formula & symmetry & case & method & electron effective mass [electron masses] \\
\hline
cubic LaAlO3 & Pm-3m & - & LAK & 0.55 \\
ordered WS0.25Se1.75 & No. 156 & +0.8% biaxial strain in the (0001) plane & DFT (LDA) & 0.48 \\
B4N3P & No. 25 & - & DFT-r2SCAN & 0.61 \\
ordered Ge1.5Si1.5N4 & No. 44 & +2.25% biaxial strain in the (100) plane, other dimensions held & DFT-PBE & 0.42 \\